DFT results

LiBC (P63/mmc), neutral O interstitial, 54-atom cell; DFT-PBE; calculated maximum gap around the Fermi energy 0.801 eV; calculated E_LUMO − E_HOMO 0.801 eV
NbMoS4 (C2/m); r2SCAN+rVV10 (remark: doubtful); near-Fermi-level density of states (DOS, window half-width ≈ 0.4 eV) 0.425 states/eV per atom
ScCl3 (R-3), 2D slab, 3L; PBE+D3(BJ); electron effective mass 2.89 m₀
cubic InN(110), 8.9 Å thin film; DFT-PBE; EA 4.74 eV; vs measured: InN (P63mc): electron affinity 5.7 eV
chalcopyrite CdSnP2 (I-42d); PET-MAD-S 1.6 (machine-learned potential); atomic volume 25.5 A^3/atom
TiAl3O6 (R3), neutral vacant Al site (site 1 of 3), calculated in a cell of 40 atoms; DFT-PBEsol (remark: doubtful); near-Fermi-level density of states (DOS, window half-width ≈ 0.4 eV) 0.138 states/eV per atom; DOS spin polarization near EF 66.85 %
ordered BaHf0.5Zr0.5O3 (P4/mmm), P incorporated on the O sublattice (next to 2 Zr), 1-in-18 replacement; DFT-PBEsol; calculated maximum gap around the Fermi energy 1.725 eV; calculated E_LUMO − E_HOMO 0.086 eV
Li2ZnGeO4(010) (C2/m), 5.8 Å thin film; HSE06@PBE; E_vac − E_VBM 7.68 eV
Hf2Ta3CN4 (Cm); PET-OMat-S (machine-learned potential); arithmetic mean of the Voigt and Reuss shear moduli 120.6 GPa; aggregate Young's modulus Y (VRH) 315.3 GPa; highest phonon frequency at q = 0 for the cell used in the calculation 677.1 cm-1; ν_VRH 0.308; longitudinal sound velocity vl (polycrystalline) 5.525 km s⁻¹; transverse wave speed cT in a polycrystalline solid 2.912 km s⁻¹
Ti2TaRuO8 (Immm); DFT-PBEsol; calculated electronic band gap 0.00 eV
YSc4N5 (I4/mmm), neutral vacant Y site, calculated in a cell of 50 atoms; DFT-r2SCAN; average outward displacement of the defect's nearest neighbors 0.123 angstrom; greatest distance moved by any host atom 0.132 angstrom
ordered Sn0.5Ge0.5 (Imm2); DFT-PBEsol; near-Fermi-level density of states (DOS, window half-width ≈ 0.4 eV) 0.111 states/eV per atom